1. Fe(110)/ZrO₂(111) (baddeleyite structure) interface: r2SCAN+rVV10 interface spacing 1.34 angstrom
2. Pt(001)/Si₃N₄(101̄0) (α-silicon nitride structure) interface: r2SCAN+rVV10 interface spacing 1.75 angstrom
3. TiN(001) on Pb-ended PbTiO3(100) (tetragonal perovskite structure): r2SCAN+rVV10 interface spacing 2.26 angstrom
4. Cr(110)/La₂SiO₅(1̄01) (X1 oxyorthosilicate type) interface: r2SCAN+rVV10 interface spacing 1.47 angstrom
5. Ru(0001)/TaSi₂(112̄1) (C40 type) interface: r2SCAN+rVV10 interface spacing 1.79 angstrom
6. Cd(0001)/C(0001) (graphite structure) interface: r2SCAN+rVV10 interface spacing 3.52 angstrom
7. Cu(111)/MgSiN₂(100) (β-NaFeO2 type) interface: r2SCAN+rVV10 interface spacing 1.92 angstrom
8. Ni(111)/PbWO₄(101) (scheelite type) interface: r2SCAN+rVV10 interface spacing 2.05 angstrom